Simulation summary

HfS2 in I41/amd was studied in r2SCAN, where its static permittivity behind the polarons equals 39.7.
Within r2SCAN, cubic ordered Hg0.25Zn0.75Se in P-43m, no. 215 is found to have a static permittivity behind the polarons of 12.2.